DFT results

IrNiCuAl3 [P4mm, tetragonal] / DFT (r2SCAN) / formation energy -0.66 eV atom⁻¹
Cd3Be4S6Se [R3m, rhombohedral] / DFT (r2SCAN) / formation energy -0.89 eV atom⁻¹